At the r2SCAN level, Si3N4 in P6_3/m (β-Si3N4 structure, (01-10)[2-1-10] shear, other stress components relaxed) (remark: this method missed its lab check; the crystal gives way abruptly) shows an ideal shear strength τ_max (first peak of true stress vs. strain) of 21.6 GPa.
At the PBEsol level, Mo in Im-3m (under (110)[001] shear, all other stress components relaxed) (remark: the same calculation in r2SCAN missed its lab check) shows an ideal shear strength τ_max (first peak of true stress vs. strain) of 22.6 GPa.
According to r2SCAN, SiC in F-43m (under (111)[-1-12] shear, all other stress components relaxed) (remark: this method missed its lab check) has an ideal shear strength τ_max (first peak of true stress vs. strain) of 54.5 GPa and a normalized ideal shear strength τ_max/G of 0.327.
According to HSE06 on r²SCAN geometries, Si in Fd-3m (in shear on (111) along [1-10], other stresses relaxed) (remark: the same calculation in r2SCAN missed its lab check; a rough estimate, from a coarse k-mesh) has an estimated ideal shear strength (ISS) at the peak strain from r2SCAN of 10.1 GPa.
At the HSE06 on r²SCAN geometries level, Ge in Fd-3m (under (110)[1-10] shear, all other stress components relaxed) (remark: the same calculation in r2SCAN missed its lab check) shows an estimated ideal shear strength (ISS) at the peak strain from r2SCAN of 7.19 GPa.
At the r2SCAN level, hafnium oxide (HfO2) in P2_1/c (baddeleyite structure, a < b < c, β = 100°, (101)[010] shear, all other stress components relaxed) (remark: this method missed its lab check) shows an ideal shear strength τ_max (first peak of true stress vs. strain) of 12.8 GPa and a normalized ideal shear strength τ_max/G of 0.120.
According to PBEsol, gallium nitride (GaN) in P6_3mc (wurtzite, (0001)[2-1-10] shear, all other stress components relaxed) (remark: the same calculation in r2SCAN missed its lab check) has an ideal shear strength τ_max (first peak of true stress vs. strain) of 17.9 GPa.
At the HSE06 on r²SCAN geometries level, an ordered alloy with Mn on 1 of 8 Al sites in AlN in P63mc (wurtzite structure, neutral Al7MnN8 cell of symmetry P3m1, in shear on (10-10) along [-12-10], other stresses relaxed) (remark: not checked against measurements; earlier instabilities weren't tested) shows an estimated ideal shear strength (ISS) at the peak strain from r2SCAN of 13.5 GPa.
According to RPBE, NiAl in Pm-3m (under a constant hydrostatic pressure of 8 GPa, in shear on (110) along [001], other stresses relaxed, stress and strain counted from the hydrostatic state) (remark: not checked against measurements; in r2SCAN an instability sets in before the peak) has an ideal shear strength τ_max (first peak of true stress vs. strain) of 17.7 GPa and an engineering shear strain γm corresponding to the stress maximum of 24.5 %.
At the HSE06 on r²SCAN geometries level, an ordered substitutional alloy with Be occupying 1/8 of the Ga sites in gallium arsenide (GaAs) in F-43m (neutral Ga7BeAs8 supercell, space group F-43m, (111)[11-2] shear, all other stress components relaxed) (remark: not checked against measurements; a rough estimate, from a coarse k-mesh; earlier instabilities weren't tested) shows an estimated ideal shear strength (ISS) at the peak strain from r2SCAN of 6.62 GPa.
According to PBEsol, Nb in Im-3m (in shear on (123) along [-1-11], other stresses relaxed) (remark: the same calculation in r2SCAN missed its lab check) has an ideal shear strength τ_max (first peak of true stress vs. strain) of 7.09 GPa.
At the RPBE level, C in Fd-3m (under (111)[1-10] shear, all other stress components relaxed) (remark: the same calculation in r2SCAN missed its lab check) shows an ideal shear strength τ_max (first peak of true stress vs. strain) of 99.8 GPa.
At the RPBE level, Cu in Fm-3m (under (111)[-1-12] shear, all other stress components relaxed) (remark: the same calculation in r2SCAN missed its lab check; in r2SCAN an instability sets in before the peak) shows an ideal shear strength τ_max (first peak of true stress vs. strain) of 8.16 GPa.
At the HSE06 on r²SCAN geometries level, calcium fluoride (CaF2) in Fm-3m (cubic fluorite, shear plane (001), shear direction [100], all other σij = 0) (remark: the same calculation in r2SCAN missed its lab check; in r2SCAN an instability sets in before the peak) shows an estimated ideal shear strength (ISS) at the peak strain from r2SCAN of 10.3 GPa.
According to r2SCAN, magnesium oxide (MgO) in Fm-3m (under (001)[100] shear, all other stress components relaxed) (remark: this method missed its lab check) has an ideal shear strength τ_max (first peak of true stress vs. strain) of 29.7 GPa and a normalized ideal shear strength τ_max/G of 0.186.
According to PBEsol, titanium nitride (TiN) in Fm-3m (under (110)[1-10] shear, all other stress components relaxed) (remark: the same calculation in r2SCAN missed its lab check; in r2SCAN an instability sets in before the peak) has an ideal shear strength τ_max (first peak of true stress vs. strain) of 32.1 GPa.
At the RPBE level, indium phosphide (InP) in F-43m (under (111)[11-2] shear, all other stress components relaxed) (remark: the same calculation in r2SCAN missed its lab check) shows an ideal shear strength τ_max (first peak of true stress vs. strain) of 4.41 GPa.
At the PBEsol level, tungsten carbide (WC) in P-6m2 (WC-type phase, under pure shear stress on (10-10) along [-12-10]) (remark: the same calculation in r2SCAN missed its lab check) shows an ideal shear strength τ_max (first peak of true stress vs. strain) of 42.6 GPa.
According to RPBE, W in Im-3m (constant hydrostatic P = −2 GPa, (112)[-1-11] shear, other σij relaxed, stress and strain referenced to the state under P alone) (remark: not checked against measurements) has an ideal shear strength τ_max (first peak of true stress vs. strain) of 16.4 GPa and an engineering shear strain γm corresponding to the stress maximum of 17.5 %.
According to PBEsol, Ag in Fm-3m (in shear on (110) along [1-10], other stresses relaxed) (remark: the same calculation in r2SCAN missed its lab check) has an ideal shear strength τ_max (first peak of true stress vs. strain) of 1.66 GPa.
At the r2SCAN level, zirconium oxide (ZrO2) in P4_2/nmc (tetragonal structure, in shear on (010) along [001], other stresses relaxed) (remark: this method missed its lab check) shows an ideal shear strength τ_max (first peak of true stress vs. strain) of 0.83 GPa and a normalized ideal shear strength τ_max/G of 0.030.
According to RPBE, Rh in Fm-3m (constant hydrostatic P = −2 GPa, (111)[11-2] shear, other σij relaxed, stress and strain referenced to the state under P alone) (remark: not checked against measurements) has an ideal shear strength τ_max (first peak of true stress vs. strain) of 10.9 GPa and an engineering shear strain γm corresponding to the stress maximum of 15.1 %.
At the RPBE level, Au in Fm-3m (in shear on (111) along [11-2], other stresses relaxed) (remark: the same calculation in r2SCAN missed its lab check; so low a stress is rough, and there may be a later peak) shows an ideal shear strength τ_max (first peak of true stress vs. strain) of 0.51 GPa.
According to r2SCAN, molybdenum silicide (MoSi2) in I4/mmm (C11b structure, (013)[100] shear, all other stress components relaxed) (remark: this method missed its lab check) has an ideal shear strength τ_max (first peak of true stress vs. strain) of 30.4 GPa and a normalized ideal shear strength τ_max/G of 0.145.